Calculated properties

formula; space group; theory; shear modulus [GPa]; Young's modulus [GPa]; experimental value
ScTiOsO6; P312; r2SCAN+U; 89; 231; -
cubic CuSrO₃; -; r2SCAN; 75; 193; -
Co₄YLaB₄; P4/mmm; r2SCAN; 98; 241; -
Fe₂₂Zn₇O₄₀; P1; r2SCAN+U; 71; 188; -
Cr3Co7Ga6; P4/mmm; r2SCAN; 99; 248; -
Sr₈ON₄; F4̄3m; r2SCAN+rVV10; 18; 49; -
BeCoB; Pna2₁; r2SCAN; 107; 280; -
Ti4MnGaAl2; Pmmm; r2SCAN; 56; 144; -
In₂CaTe₄; P4/nbm; r2SCAN+rVV10; 14; 36; -
Ni₃LaSb₂O₁₂; P3̄; r2SCAN; 66; 175; -
Ir₂Ba₃O₉; P6₃/mmc; r2SCAN; 36; 94; -
SiO₂; I4̄3m; r2SCAN; 24; 51; "SiO2 (amorphous, vitreous silica): Young's modulus 72 GPa; SiO2 (amorphous, vitreous): shear modulus 31 GPa (298 K)"
V11Mn8Al5; C2/m; r2SCAN; 81; 193; -
ordered Rb₀.₇₅K₀.₂₅BF₄; Pm; r2SCAN; 8; 21; -
CuP2; P21/c; r2SCAN+rVV10; 60; 151; -
BiSbSe3; P21/m; r2SCAN+rVV10; 15; 38; -
V₈La₇O₂₄; P1; r2SCAN; 83; 217; -
NbMg₂N₃; P4₂/mnm; r2SCAN; 39; 104; -
CrS; P6₃/mmc; r2SCAN; 46; 118; -
Be₁₂Nb; Fm3̄c; r2SCAN; 105; 248; "Be12Nb (tetragonal, I4/mmm): Young's modulus 220 GPa (polycrystal); Be12Nb (D2b, I4/mmm): shear modulus 85.8 GPa (highly anisotropic compound)"
Al₃Co₄Fe; P4/mmm; r2SCAN; 128; 315; -
Li₃HTeO₅; P1̄; r2SCAN; 37; 92; -
TiV3O8; P1; r2SCAN+U; 62; 166; -
PdFe₃MnB₄; P4₂mc; r2SCAN; 141; 349; -